First-principles data

clean aluminum (111) surface, ordered monolayer of the phosphonic acid C18H39O3P (R-PO(OH)2 → RPO3H* + ½ H2, R = octadecyl), 4.84 molecules per nm², 1 per cell | r²SCAN+rVV10 on rev-vdW-DF2 geometries (remark: not checked against measurements) | WF of the uncoated surface 4.21 eV